First-principles data

O vacancy decorated with 2 F atoms near the (001) interface of monoclinic HfO₂ on amorphous SiO₂, d = 2.5 Å from interface 1 into m-HfO₂ / HISS (remark: one site in one model; shallow levels aren't counted) / stable charge q for EF at the VBM of monoclinic HfO₂ 2 e / equilibrium charge state q for EF at the monoclinic HfO₂ CBM 0.00 e